Rb3KTl2Cl6 (space group C2/m) by r2SCAN+rVV10 -> Tl rms displacement from equilibrium along a, ⟨u_a²⟩^(1/2), at 298 K 0.185 Å, rms vibrational amplitude of Tl in the b direction at 298 K 0.188 Å, u_rms of Tl along c at 298 K 0.182 Å, Cl rms displacement from equilibrium along a, ⟨u_a²⟩^(1/2), at 298 K 0.188 Å, rms vibrational amplitude of Cl in the b direction at 298 K 0.190 Å, u_rms of Cl along c at 298 K 0.186 Å
Rb2PtC2 (space group P-3m1) by r2SCAN meta-GGA -> u_rms of Rb along c at 298 K 0.194 Å, r.m.s. amplitude of thermal vibration of Rb transverse to the c-axis at T = 298 K 0.152 Å, u_rms of Pt along c at 298 K 0.086 Å, r.m.s. amplitude of thermal vibration of Pt transverse to the c-axis at T = 298 K 0.138 Å, u_rms of C along c at 298 K 0.089 Å, r.m.s. amplitude of thermal vibration of C transverse to the c-axis at T = 298 K 0.144 Å
Cu2ScO4 (space group I41/a) by r2SCAN meta-GGA -> u_rms of Cu along c at 298 K 0.059 Å, r.m.s. amplitude of thermal vibration of Cu transverse to the c-axis at T = 298 K 0.066 Å, u_rms of Sc along c at 298 K 0.068 Å, r.m.s. amplitude of thermal vibration of Sc transverse to the c-axis at T = 298 K 0.067 Å, u_rms of O along c at 298 K 0.067 Å, r.m.s. amplitude of thermal vibration of O transverse to the c-axis at T = 298 K 0.076 Å
Cu2Cr3HfSe8 (space group R-3m) by r2SCAN meta-GGA -> u_rms of Se along c at 298 K 0.089 Å, r.m.s. amplitude of thermal vibration of Se transverse to the c-axis at T = 298 K 0.088 Å
Ca3AsP (space group P21/c) by r2SCAN+rVV10 -> Ca rms displacement from equilibrium along a, ⟨u_a²⟩^(1/2), at 298 K 0.098 Å, rms vibrational amplitude of Ca in the b direction at 298 K 0.108 Å, u_rms of Ca along c at 298 K 0.110 Å, As rms displacement from equilibrium along a, ⟨u_a²⟩^(1/2), at 298 K 0.090 Å, rms vibrational amplitude of As in the b direction at 298 K 0.104 Å, u_rms of As along c at 298 K 0.100 Å
K2CaThSe4 (space group P2/m) by r2SCAN+rVV10 -> Th rms displacement from equilibrium along a, ⟨u_a²⟩^(1/2), at 298 K 0.087 Å, rms vibrational amplitude of Th in the b direction at 298 K 0.078 Å, u_rms of Th along c at 298 K 0.094 Å, Se rms displacement from equilibrium along a, ⟨u_a²⟩^(1/2), at 298 K 0.101 Å, rms vibrational amplitude of Se in the b direction at 298 K 0.099 Å, u_rms of Se along c at 298 K 0.102 Å
Sr5Bi2Te2S6 (space group P-3m1) by r2SCAN+rVV10 -> u_rms of S along c at 298 K 0.098 Å, r.m.s. amplitude of thermal vibration of S transverse to the c-axis at T = 298 K 0.096 Å
Zn2SnSe4 (space group I-4) by r2SCAN+rVV10 -> u_rms of Zn along c at 298 K 0.117 Å, r.m.s. amplitude of thermal vibration of Zn transverse to the c-axis at T = 298 K 0.119 Å, u_rms of Sn along c at 298 K 0.102 Å, r.m.s. amplitude of thermal vibration of Sn transverse to the c-axis at T = 298 K 0.098 Å, u_rms of Se along c at 298 K 0.103 Å, r.m.s. amplitude of thermal vibration of Se transverse to the c-axis at T = 298 K 0.107 Å
In2GaVO6 (space group R3) by r2SCAN+U -> u_rms of O along c at 298 K 0.079 Å, r.m.s. amplitude of thermal vibration of O transverse to the c-axis at T = 298 K 0.071 Å
KAgP2O6 (space group P21/c) by r2SCAN meta-GGA -> K rms displacement from equilibrium along a, ⟨u_a²⟩^(1/2), at 298 K 0.153 Å, rms vibrational amplitude of K in the b direction at 298 K 0.146 Å, u_rms of K along c at 298 K 0.149 Å, Ag rms displacement from equilibrium along a, ⟨u_a²⟩^(1/2), at 298 K 0.154 Å, rms vibrational amplitude of Ag in the b direction at 298 K 0.128 Å, u_rms of Ag along c at 298 K 0.153 Å
KGd2CuS4 (space group Cmcm) by r2SCAN meta-GGA -> Cu rms displacement from equilibrium along a, ⟨u_a²⟩^(1/2), at 298 K 0.116 Å, rms vibrational amplitude of Cu in the b direction at 298 K 0.116 Å, u_rms of Cu along c at 298 K 0.099 Å, S rms displacement from equilibrium along a, ⟨u_a²⟩^(1/2), at 298 K 0.086 Å, rms vibrational amplitude of S in the b direction at 298 K 0.095 Å, u_rms of S along c at 298 K 0.100 Å
Bi2(SeO4)(TeO3)2 (space group C2/c) by r2SCAN meta-GGA -> Se rms displacement from equilibrium along a, ⟨u_a²⟩^(1/2), at 298 K 0.103 Å, rms vibrational amplitude of Se in the b direction at 298 K 0.115 Å, u_rms of Se along c at 298 K 0.105 Å, O rms displacement from equilibrium along a, ⟨u_a²⟩^(1/2), at 298 K 0.147 Å, rms vibrational amplitude of O in the b direction at 298 K 0.155 Å, u_rms of O along c at 298 K 0.138 Å
Ca2ScVO6 (space group P21/c) by r2SCAN meta-GGA -> Ca rms displacement from equilibrium along a, ⟨u_a²⟩^(1/2), at 298 K 0.088 Å, rms vibrational amplitude of Ca in the b direction at 298 K 0.086 Å, u_rms of Ca along c at 298 K 0.090 Å, Sc rms displacement from equilibrium along a, ⟨u_a²⟩^(1/2), at 298 K 0.068 Å, rms vibrational amplitude of Sc in the b direction at 298 K 0.067 Å, u_rms of Sc along c at 298 K 0.068 Å
cupric molybdate (CuMoO4) (space group P-1) by r2SCAN meta-GGA -> O rms displacement from equilibrium along a, ⟨u_a²⟩^(1/2), at 298 K 0.107 Å, rms vibrational amplitude of O in the b direction at 298 K 0.096 Å, u_rms of O along c at 298 K 0.093 Å
BaGaAlTe4 (space group P4/nbm) by r2SCAN+rVV10 -> u_rms of Te along c at 298 K 0.112 Å, r.m.s. amplitude of thermal vibration of Te transverse to the c-axis at T = 298 K 0.123 Å
orthorhombic Gd2TiO5 by r2SCAN meta-GGA -> Gd rms displacement from equilibrium along a, ⟨u_a²⟩^(1/2), at 298 K 0.068 Å, rms vibrational amplitude of Gd in the b direction at 298 K 0.061 Å, u_rms of Gd along c at 298 K 0.067 Å, Ti rms displacement from equilibrium along a, ⟨u_a²⟩^(1/2), at 298 K 0.060 Å, rms vibrational amplitude of Ti in the b direction at 298 K 0.063 Å, u_rms of Ti along c at 298 K 0.061 Å
Ba3Cu2O5 (space group Immm) by r2SCAN meta-GGA -> O rms displacement from equilibrium along a, ⟨u_a²⟩^(1/2), at 298 K 0.106 Å, rms vibrational amplitude of O in the b direction at 298 K 0.089 Å, u_rms of O along c at 298 K 0.084 Å
Ba3CaRhO6 (space group R-3c) by r2SCAN meta-GGA -> u_rms of O along c at 298 K 0.082 Å, r.m.s. amplitude of thermal vibration of O transverse to the c-axis at T = 298 K 0.089 Å
CdAlSbTe (space group R3m) by r2SCAN+rVV10 -> u_rms of Cd along c at 298 K 0.128 Å, r.m.s. amplitude of thermal vibration of Cd transverse to the c-axis at T = 298 K 0.154 Å, u_rms of Al along c at 298 K 0.117 Å, r.m.s. amplitude of thermal vibration of Al transverse to the c-axis at T = 298 K 0.112 Å, u_rms of Sb along c at 298 K 0.113 Å, r.m.s. amplitude of thermal vibration of Sb transverse to the c-axis at T = 298 K 0.105 Å
ZrTi2O6 (space group Cm) by r2SCAN meta-GGA -> Zr rms displacement from equilibrium along a, ⟨u_a²⟩^(1/2), at 298 K 0.079 Å, rms vibrational amplitude of Zr in the b direction at 298 K 0.086 Å, u_rms of Zr along c at 298 K 0.061 Å, Ti rms displacement from equilibrium along a, ⟨u_a²⟩^(1/2), at 298 K 0.062 Å, rms vibrational amplitude of Ti in the b direction at 298 K 0.062 Å, u_rms of Ti along c at 298 K 0.067 Å
RbVF4·2H2O (space group C2/c) by r2SCAN+U -> F rms displacement from equilibrium along a, ⟨u_a²⟩^(1/2), at 298 K 0.139 Å, rms vibrational amplitude of F in the b direction at 298 K 0.159 Å, u_rms of F along c at 298 K 0.161 Å
perovskite sodium trifluorozincate by r2SCAN meta-GGA -> F rms displacement from equilibrium along a, ⟨u_a²⟩^(1/2), at 298 K 0.113 Å, rms vibrational amplitude of F in the b direction at 298 K 0.119 Å, u_rms of F along c at 298 K 0.114 Å
Ag2ScInS4 (space group I-4) by r2SCAN meta-GGA -> u_rms of Ag along c at 298 K 0.203 Å, r.m.s. amplitude of thermal vibration of Ag transverse to the c-axis at T = 298 K 0.198 Å, u_rms of Sc along c at 298 K 0.120 Å, r.m.s. amplitude of thermal vibration of Sc transverse to the c-axis at T = 298 K 0.130 Å, u_rms of In along c at 298 K 0.132 Å, r.m.s. amplitude of thermal vibration of In transverse to the c-axis at T = 298 K 0.136 Å
Cu2SiS3 (space group Fdd2) by r2SCAN meta-GGA -> Cu rms displacement from equilibrium along a, ⟨u_a²⟩^(1/2), at 298 K 0.123 Å, rms vibrational amplitude of Cu in the b direction at 298 K 0.119 Å, u_rms of Cu along c at 298 K 0.121 Å, Si rms displacement from equilibrium along a, ⟨u_a²⟩^(1/2), at 298 K 0.084 Å, rms vibrational amplitude of Si in the b direction at 298 K 0.082 Å, u_rms of Si along c at 298 K 0.081 Å
Ba3Ta2MoO9 (space group P-3m1) by r2SCAN+U -> u_rms of O along c at 298 K 0.079 Å, r.m.s. amplitude of thermal vibration of O transverse to the c-axis at T = 298 K 0.079 Å
cesium dihydrogen phosphite (CsH2PO3) (space group P21/c) by r2SCAN meta-GGA -> Cs rms displacement from equilibrium along a, ⟨u_a²⟩^(1/2), at 298 K 0.170 Å, rms vibrational amplitude of Cs in the b direction at 298 K 0.183 Å, u_rms of Cs along c at 298 K 0.159 Å, H rms displacement from equilibrium along a, ⟨u_a²⟩^(1/2), at 298 K 0.224 Å, rms vibrational amplitude of H in the b direction at 298 K 0.234 Å, u_rms of H along c at 298 K 0.234 Å
RbGaH2AsO4F3 (space group C2/c) by r2SCAN meta-GGA -> O rms displacement from equilibrium along a, ⟨u_a²⟩^(1/2), at 298 K 0.118 Å, rms vibrational amplitude of O in the b direction at 298 K 0.155 Å, u_rms of O along c at 298 K 0.159 Å, F rms displacement from equilibrium along a, ⟨u_a²⟩^(1/2), at 298 K 0.113 Å, rms vibrational amplitude of F in the b direction at 298 K 0.153 Å, u_rms of F along c at 298 K 0.128 Å
Ag3PdSc3O8 (space group C2/m) by r2SCAN meta-GGA -> Sc rms displacement from equilibrium along a, ⟨u_a²⟩^(1/2), at 298 K 0.071 Å, rms vibrational amplitude of Sc in the b direction at 298 K 0.069 Å, u_rms of Sc along c at 298 K 0.103 Å, O rms displacement from equilibrium along a, ⟨u_a²⟩^(1/2), at 298 K 0.084 Å, rms vibrational amplitude of O in the b direction at 298 K 0.081 Å, u_rms of O along c at 298 K 0.094 Å
Dy2SnS5 (space group Pbam) by r2SCAN meta-GGA -> S rms displacement from equilibrium along a, ⟨u_a²⟩^(1/2), at 298 K 0.084 Å, rms vibrational amplitude of S in the b direction at 298 K 0.081 Å, u_rms of S along c at 298 K 0.081 Å
Sr2TaVO6 (space group I4/m) by r2SCAN+U -> u_rms of Sr along c at 298 K 0.082 Å, r.m.s. amplitude of thermal vibration of Sr transverse to the c-axis at T = 298 K 0.084 Å, u_rms of Ta along c at 298 K 0.052 Å, r.m.s. amplitude of thermal vibration of Ta transverse to the c-axis at T = 298 K 0.052 Å, u_rms of V along c at 298 K 0.054 Å, r.m.s. amplitude of thermal vibration of V transverse to the c-axis at T = 298 K 0.055 Å
ZrAl4C4 (space group P-3m1) by r2SCAN meta-GGA -> u_rms of Zr along c at 298 K 0.055 Å, r.m.s. amplitude of thermal vibration of Zr transverse to the c-axis at T = 298 K 0.053 Å, u_rms of Al along c at 298 K 0.061 Å, r.m.s. amplitude of thermal vibration of Al transverse to the c-axis at T = 298 K 0.064 Å, u_rms of C along c at 298 K 0.062 Å, r.m.s. amplitude of thermal vibration of C transverse to the c-axis at T = 298 K 0.061 Å
Sr2Mn3Sb2O2 (space group I4/mmm) by r2SCAN meta-GGA -> u_rms of O along c at 298 K 0.109 Å, r.m.s. amplitude of thermal vibration of O transverse to the c-axis at T = 298 K 0.095 Å